Calculated properties

Formula, Symmetry, Case, Functional, Remark, Result
amorphous In-Ga-Zn-O (In:Ga:Zn = 1:3:2), -, "Zn atom (bonded to 5 O at 2.01 to 2.19 Å), defect-free quenched configuration #5", DFT-r2SCAN, such values missed their lab check; a learned potential made the glass, C_Q(⁶⁷Zn) -18.3 MHz; asymmetry parameter of the nuclear quadrupole interaction 0.71
Co/Si-terminated CoSi₂(110) with adsorbed CH₃CNCH₂, -, -, rev-vdW-DF2, this method missed its lab check, "formation energy relative to CH₄(g), NH₃(g) and H₂(g) 2.60 eV"
isolated neutral Be–Re atom pair, -, "lowest potential curve found, separated-atom asymptote set to zero", scalar-relativistic r²SCAN, "not checked against measurements; lacks spin-orbit coupling, which matters here", interatomic potential at 0.7 Å 159.0 eV; interatomic potential at 0.8 Å 95.67 eV; interatomic potential at 0.9 Å 58.27 eV; interatomic potential at 1 Å 36.24 eV; interatomic potential at 1.1 Å 22.61 eV; interatomic potential at 1.2 Å 14.10 eV
"amorphous Si₃N₄, surface groups: 4.3 NH₂/nm² + 4.3 NH/nm²", -, "(cyclopentadienyl)tris(dimethylamido)hafnium adsorbed on a full inhibitor layer of acetic acid (bound by AcOH + NH2* → C2H3O2* + NH3; 4.3 per nm²), 1.16 nm² supercell, gas pressure 10 Pa", transition-state theory on optB88-vdW//r²SCAN+rVV10, not checked against measurements; one patch of a glass that a learned potential made; the slab has a lower form; with estimated vibrations, "log10 θ_eq of the intact molecule at 250 °C, neglecting reactions -5.2"
TaF₅ on unpassivated NiSi(010) in Pnma notation (short axis = b), -, "adsorbed without dissociation, 0.89/nm²", rev-vdW-DF2, "partly dissociated, with a bond stretched by over 18%; the thin slab distorts; at best metastable, as a reacted form is lower in r2SCAN+rVV10", minimum Ta-Ni distance between adsorbate Ta and surface Ni 2.58 angstrom
hexagonal ruthenium, P6₃/mmc, substitutional Cr on the Ru site at the maximum of the generalized stacking fault energy (GSFE) curve for 1/3[1̄21̄0] slip on the (101̄0) plane, DFT-r2SCAN, -, QTAIM charge of Cr in the site adjacent to the fault plane 0.87 e; nearest-neighbour distance of Cr at the site closest to the fault plane 2.535 angstrom; chromium Bader net charge away from the fault (bulk-like site) 0.85 e; shortest interatomic distance to Cr at a site far from the fault 2.631 angstrom; relaxation volume Ω_rel in the bulk-like region distant from the fault -0.9 Å³
the reactant complex of the gas-phase oxidative addition PtCl2(CO)2 + H2O → PtH(OH)Cl2(CO)2, -, singlet, PW6B95-D3(BJ)//ωB97X-D3(BJ), not checked against measurements, ΔH(298 K) relative to separated reactants -19.4 kJ/mol
diamond cubic Si, Fd-3m, "vacancy of Si next to interstitial H, charge 0, spin 1/2, about Cs symmetry, nucleus: Si with 3 Si at 2.35 to 2.49 Å, 3.72 Å from the atom with the most spin, mean of 2 alike", PBEsol on HSE06 geometries, the isotropic part lacks core polarization, ²⁹Si a_iso -32.0 MHz; b(²⁹Si) (A∥ = a + 2b) -2.15 MHz